DFT results

Formula; Symmetry; Method; Formation energy per atom [eV/atom]
monoclinic GeTaO3; No. 5; DFT (r2SCAN); -2.2